Calculated properties

PBEsol run on GaN₂Sc (space group Pmc2₁, no. 26) finished: mean atomic volume = 12.6 Å³ per atom